DFT results

Q: What does PBEsol+DMFT give for V2Se3 (R-3c, #167) (remark: not the ground state)?
A: The maximum dynamically screened moment of a d shell in the paramagnetic state is 1.307 Bohr magnetons, the largest instantaneous d-electron local moment is 2.178 Bohr magnetons and the QP mass enhancement is 2.828.

Task: estimate the DFT (PBEsol) result for PbSn4Se5 (I4/m, #87).
Answer: E_f -0.46 eV atom⁻¹

Task: estimate the r²SCAN+SOC result for V2WFe2 (R-3m) (remark: doubtful).
Answer: net magnetic moment μ 0.58 Bohr magnetons per atom

Q: What does rVV10 give for FeScBa2O6 (P4/mmm, #123) (two-up, one-down spin sequence) (remark: doubtful)?
A: The energy referenced to the calculation started from parallel spins is 53.31 meV per Fe atom.